DFT results

* Al$_{2}$Tl$_{2}$SO$_{3}$ [R$\bar{3}$m]: SevenNet-0 (machine-learned potential) volume 20.0 Å³/atom